Simulation summary

| Formula | Symmetry | System | Method | Remark | Work function Φ [eV] |
|---|---|---|---|---|---|
| Fe4CoSi | - | (101) film, about 11 Å thick (on the ordered crystal's own axes), with Ni for the outermost Fe | AM05 | - | 4.27 |
| Nb1 Rh5 | - | (100) slab, about 8 Å thick, with Ta for the outermost Nb | GGA-PBEsol | - | 4.92 |
| C2 Cr1 Ta1 | P4/mmm, tetragonal | (110) surface, 4.3 Å film | HSE | doubtful | 3.64 |
| Ru2 Ta3 W1 | - | (101) slab, about 9 Å thick ({310} on the underlying cubic axes) | GGA-PBEsol | - | 4.36 |
| C1 N1 Nb2 | P3m1, trigonal | (11-20) surface, 7.7 Å film | GGA-PBEsol | - | 3.76 |
| Al1 Fe1 Hf1 Rh1 | F-43m, cubic | (110) surface, 4.3 Å film | r²SCAN | doubtful | 4.03 |
| Ag1 Zn4 | C2/m, monoclinic | (001) surface, 5.5 Å film | HSE12s | doubtful | 3.92 |
| MnFeSn4 | I422 | (100) surface, 6.5 Å film | HSE | doubtful | 4.19 |